Calculated properties

Q: What does DFT-PBEsol give for trigonal Cd₃Be₃S₅Se in P3m1, no. 156 (remark: without LO-TO splitting)?
A: The maximum zone-center phonon frequency (no LO-TO splitting) is 634 cm⁻¹.